DFT results

Crystal; Space group; System; Functional; Work function [eV]
Zr2PtAl3; R-3m; (02-21) surface; r2SCAN; 3.98